Calculations on CdAgNaGeSe4 in I-4 (-0.5% uniaxial strain along [100]) with GLLB-SC yield a theoretical Eg of 1.9 eV.